Calculated properties

According to PW91, TiVO4 (I-4m2) (under biaxial strain of +3.6% in the (001) plane, other dimensions fixed) has a density of states within about 0.2 eV of the Fermi energy of 0.589 states/eV per atom, a spin polarization ratio near the Fermi energy of 99.54 % and a maximum local spin moment of 1.029 μ_B.
At the PBEsol level, LaPd5 (P6/mmm) (biaxially strained by +3% in the (0001) plane) shows a density of states within about 0.2 eV of the Fermi energy of 0.847 states/eV per atom.